Calculated properties

- zinc-blende AlP, (110)-oriented surface, d_slab = 5.8 Å: PBE0@PBE computed band gap 1.71 eV [measured: bulk AlP (F-43m): band gap = 2.45 eV (300 K)]
- AlN, (10-10)-oriented surface, d_slab = 5.4 Å: PBEsol+D3(BJ) computed band gap 2.66 eV [measured: bulk AlN (P63mc): band gap = 6.1 eV]
- rhombohedral Mg2SnGeO6 (space group R3, no. 146): HSE06@PBE computed band gap 4.19 eV
- hexagonal LaLuRh6B4 (space group P6/mmm, no. 191): LAK computed band gap 0.00 eV
- orthorhombic TaW (space group Cmmm, no. 65), (100)-oriented surface, d_slab = 11.1 Å: DFT (LDA) computed band gap 0.00 eV
- ZnO, (10-10)-oriented surface, d_slab = 5.6 Å: DFT-PBEsol computed band gap 1.28 eV [measured: bulk ZnO (P63mc): band gap = 3.37 eV (300 K)]
- ZrSi, (010) film, about 10 Å thick, with Pt for the outermost Zr: DFT-PBE computed band gap 0.00 eV
- alpha-KBH4 (space group F-43m, no. 216), (110)-oriented surface, d_slab = 9.4 Å: DFT-HSE06 computed band gap 6.44 eV
- AlBN2, two-dimensional (2D) nanosheet: revPBE computed band gap 3.93 eV
- rhombohedral Bi4SbAs3 (space group R3m, no. 160): DFT-PBEsol computed band gap 0.00 eV
- CdSnTe3 (space group R3m), (11-20) surface, 8.8 Å film: DFT-PBE computed band gap 0.76 eV
- trigonal Ca2Zn2S3Se (space group P3m1, no. 156), (11-20)-oriented surface, d_slab = 6.3 Å: HSE06@PBE computed band gap 3.41 eV
- α-Sn (space group Fd-3m), (311) surface, 12.0 Å film, hydrogen-capped: PBE+D3 computed band gap 0.31 eV [measured: bulk Sn (α, Fd-3m): band gap = 0.0 eV (0 K)]
- orthorhombic CaGa (space group Cmcm, no. 63): DFT-PBE computed band gap 0.00 eV
- rhombohedral Ga2SeS (space group R3m, no. 160): HSE06@PBE computed band gap 1.88 eV
- orthorhombic B4AlSb2As3 (space group Imm2, no. 44): HSE06@PBE computed band gap 1.18 eV